Calculated properties

Crystal; Symmetry; Method; Result
Pd8GaAl2; C2/m; r2SCAN; "absolute value of eQV_zz/h at the aluminum nucleus 4.16 MHz; highest ν_NQR(Al) 1.14 MHz"
ScPdAg2; Pmmn; r2SCAN; "absolute value of eQV_zz/h at the palladium nucleus 233 MHz; highest ν_NQR(Pd) 67.3 MHz; Ag-site Vzz -0.47 ×10²¹ V/m²; η of the EFG at Ag 0.00"
Nb2V3Fe; P63/mmc; r2SCAN; "absolute value of eQV_zz/h at the vanadium nucleus 1.74 MHz; highest ν_NQR(V) 0.370 MHz; Fe-site Vzz -2.30 ×10²¹ V/m²; η of the EFG at Fe 0.00"
Sc6BiSb2Te3; C2/m; r2SCAN+rVV10; "absolute value of eQV_zz/h at the antimony nucleus 6.51 MHz; highest ν_NQR(Sb) 1.89 MHz"
CrMoSe2S2; P-6m2; r2SCAN+rVV10; "absolute value of eQV_zz/h at the molybdenum nucleus 4.41 MHz; highest ν_NQR(Mo) 1.32 MHz; Se-site Vzz -13.1 ×10²¹ V/m²; η of the EFG at Se 0.13; S-site Vzz -5.70 ×10²¹ V/m²; η of the EFG at S 0.00"
SmTiGe; P4/nmm; r2SCAN; "absolute value of eQV_zz/h at the germanium nucleus 9.73 MHz; highest ν_NQR(Ge) 1.62 MHz"
La2TaS6; P21/c; r2SCAN; "absolute value of eQV_zz/h at the tantalum nucleus 1064 MHz; highest ν_NQR(Ta) 224 MHz"
CuZn2MnSe4; I-42m; r2SCAN; "absolute value of eQV_zz/h at the zinc nucleus 0.759 MHz; highest ν_NQR(Zn) 0.228 MHz; Mn-site Vzz -0.50 ×10²¹ V/m²; η of the EFG at Mn 0.00; absolute value of eQV_zz/h at the manganese nucleus 3.96 MHz; highest ν_NQR(Mn) 1.19 MHz"
Cu3ZnGe; P-1; r2SCAN; "absolute value of eQV_zz/h at the germanium nucleus 27.2 MHz; highest ν_NQR(Ge) 4.32 MHz"
BaNi2As4; Immm; r2SCAN; "absolute value of eQV_zz/h at the nickel nucleus 12.6 MHz; highest ν_NQR(Ni) 7.14 MHz"
SrMgAuGe2; I-4m2; r2SCAN; "absolute value of eQV_zz/h at the magnesium nucleus 4.20 MHz; highest ν_NQR(Mg) 1.26 MHz; Ge-site Vzz -10.3 ×10²¹ V/m²; η of the EFG at Ge 0.18; absolute value of eQV_zz/h at the germanium nucleus 48.6 MHz; highest ν_NQR(Ge) 8.08 MHz"
LaZn2Al6; P4/mmm; r2SCAN; "absolute value of eQV_zz/h at the zinc nucleus 3.51 MHz; highest ν_NQR(Zn) 1.05 MHz"
ZrPd3In2; P4/mmm; r2SCAN; "absolute value of eQV_zz/h at the indium nucleus 170 MHz; highest ν_NQR(In) 28.4 MHz"
MgAu2Zn; P4/mmm; r2SCAN; "absolute value of eQV_zz/h at the zinc nucleus 1.42 MHz; highest ν_NQR(Zn) 0.426 MHz"
PbMgMnBr6; P-31c; r2SCAN+U+rVV10; "absolute value of eQV_zz/h at the bromine nucleus 130 MHz; highest ν_NQR(Br) 68.6 MHz"
CaRuN3; P2/m; r2SCAN; "absolute value of eQV_zz/h at the ruthenium nucleus 106 MHz; highest ν_NQR(Ru) 31.3 MHz"
NaTiF5; C2/c; r2SCAN; "absolute value of eQV_zz/h at the titanium nucleus 53.9 MHz; highest ν_NQR(Ti) 11.5 MHz"
Ca3MoN3; P63/m; r2SCAN; "absolute value of eQV_zz/h at the molybdenum nucleus 15.0 MHz; highest ν_NQR(Mo) 4.49 MHz; N-site Vzz 3.91 ×10²¹ V/m²; η of the EFG at N 0.60; absolute value of eQV_zz/h at the nitrogen nucleus 1.93 MHz; highest ν_NQR(N) 1.74 MHz"
C15H18INO; P-1; r2SCAN+rVV10; "absolute value of eQV_zz/h at the nitrogen nucleus 4.18 MHz; highest ν_NQR(N) 3.27 MHz; I-site Vzz 109 ×10²¹ V/m²; η of the EFG at I 0.09; absolute value of eQV_zz/h at the iodine nucleus 1818 MHz; highest ν_NQR(I) 545 MHz"
YCBr; C2/m; r2SCAN+rVV10; "absolute value of eQV_zz/h at the bromine nucleus 26.3 MHz; highest ν_NQR(Br) 13.2 MHz"
ScMg2Cu3; P4/mmm; r2SCAN; "absolute value of eQV_zz/h at the magnesium nucleus 0.919 MHz; highest ν_NQR(Mg) 0.276 MHz"
GdTaSi; P4/nmm; r2SCAN; "absolute value of eQV_zz/h at the tantalum nucleus 259 MHz; highest ν_NQR(Ta) 55.4 MHz; Si-site Vzz -0.23 ×10²¹ V/m²; η of the EFG at Si 0.00"
K3Tl4InBr8; R-3m; r2SCAN+rVV10; "absolute value of eQV_zz/h at the indium nucleus 3.40 MHz; highest ν_NQR(In) 0.567 MHz"
TiNiRhAu; Pmmm; r2SCAN; "absolute value of eQV_zz/h at the nickel nucleus 12.0 MHz; highest ν_NQR(Ni) 6.34 MHz; Rh-site Vzz -8.42 ×10²¹ V/m²; η of the EFG at Rh 0.22"